At the r²SCAN level, substitutional S on the As site at the As core of the undissociated 60° dislocation in GaAs (space group No. 216) (Burgers vector 1/2⟨110⟩, line along ⟨110⟩, glide plane (111), core structure: glide set, with a 5/7 ring and a single period, one defect per 16.0 Å of line) shows a nearest-neighbour distance of S in the bulk, charge state +1 of 2.49 angstrom and a net charge on the sulfur atom from Löwdin population analysis, for the bulk defect with total charge +1 of -0.10 e.
According to r²SCAN, a pair made of a C atom occupying an O lattice site and a Lu atom occupying a Hf lattice site in baddeleyite-type HfO₂ (charge 0, at a 3-fold site of O, C1 symmetry, local vibrational mode: the only one) (remark: its lab check passed, but had no case like this) has a harmonic isotopic shift Δν relative to ¹²C on ¹³C labeling of the defect's C atom of -24.6 cm^-1 and a Δω_harm (¹⁶O → ¹⁸O at an O site 1.48 Å from the defect C) of -9.0 cm^-1.